Calculated properties

Within DFT (PBEsol), a neutral S vacancy (site 2 of 4) in Mg3Pb4S7 (R-3m) (42-atom cell, from the pure elements) is found to have a defect formation energy of 1.71 eV. Within r²SCAN+SOC, the neutral C vacancy (site 1 of 3) in Nb$_{5}$WC$_{3}$N$_{3}$ (P3m1) (48-atom simulation cell, with respect to the elemental phases) is found to have a defect formation energy of 1.32 eV. A neutral interstitial O atom in Sr$_{3}$GeSe$_{4}$ (Pmn2$_{1}$) (32-atom simulation cell, with respect to the elemental phases) was studied in SevenNet-0 (machine-learned potential), where its defect formation energy equals -1.44 eV. Within DFT (LDA), the neutral Cl vacancy in Zr$_{2}$Br$_{5}$Cl (Amm2) (32-atom simulation cell, with respect to the elemental phases) (remark: doubtful: it includes the strain energy of another functional's geometry) is found to have a defect formation energy of 4.45 eV. Within DFT (PBEsol), a neutral Pt-on-Ge antisite (next to 1 Ni and 8 Pt) in Pt5NiGe3 (Cm) (27-atom cell, from the pure elements) is found to have a defect formation energy of 1.95 eV. The neutral B vacancy in Ta$_{2}$NbB$_{6}$ (P$\bar{3}$1m) (27-atom simulation cell, with respect to the elemental phases) was studied in DFT (PBEsol), where its defect formation energy equals 0.03 eV. Within DFT (r2SCAN), a neutral Hf vacancy (site 2 of 2) in Hf3PtSe8 (P-3m1) (36-atom cell, from the pure elements) (remark: doubtful: it includes the strain energy of another functional's geometry) is found to have a defect formation energy of 8.12 eV. The neutral Ta vacancy (next to 2 Pd and 12 Ta) in Ta$_{3}$Pd$_{2}$ (I4/mmm) (25-atom cell, Pd-rich growth conditions) was studied in r²SCAN-L (remark: doubtful: it includes the strain energy of another functional's geometry), where its defect formation energy equals 2.57 eV. Within SevenNet-l3i5 (machine-learned potential), a neutral interstitial H atom in MgPt$_{2}$Zn$_{2}$Ga$_{2}$ (R$\bar{3}$m) (28-atom simulation cell, with respect to the elemental phases) (remark: doubtful) is found to have a defect formation energy of 0.40 eV. The neutral F vacancy (site 4 of 4) in TlCdZrF$_{7}$ (Cmcm) (40-atom simulation cell, with respect to the elemental phases) was studied in DFT (PBEsol) (remark: doubtful: a label or description may not fit the structure that was computed), where its defect formation energy equals 5.17 eV. Within WC, neutral antisite Ag on the In sublattice in Ag$_{4}$InBi (F$\bar{4}$3m) (24-atom simulation cell, with respect to the elemental phases) (remark: doubtful: it includes the strain energy of another functional's geometry) is found to have a defect formation energy of 0.71 eV. Within DFT (r2SCAN), a neutral O self-interstitial in SrBi$_{2}$HfO$_{6}$ (R3) (30-atom simulation cell, with respect to the elemental phases) is found to have a defect formation energy of 0.56 eV.